Crystal	Symmetry	Theory	Calculated VBM–CBM gap [eV]
N4TaZr4	No. 87	HISS	0.00